Computed values

crystal, symmetry, case, theory, remark, result
Zn2STe, R3m, "In substituting for Zn (next to 3 S and 1 Te), 1 in 14", PBE, doubtful, net spin moment of the cell 0.926 μB
Ga6N5P, Cm, "neutral Ga vacancy (site 2 of 6), 24-atom cell", rSCAN, "doubtful: the moment doesn't fit the electron count, so bands are partly filled on this k-mesh", net spin moment of the cell 2.125 μB; largest spin moment on one atom 0.264 μB
Au2SrO4, "I4_1/a, tetragonal", "rubidium substituting for strontium, 1/4 substitution", RPBE, -, net spin moment of the cell 1 μB; largest spin moment on one atom 0.082 μB
Mg2Cs2Br3I3, "P-6m2, hexagonal", "silver substituting for magnesium, 1/6 substitution", PBEsol, -, net spin moment of the cell 0.998 μB; largest spin moment on one atom 0.175 μB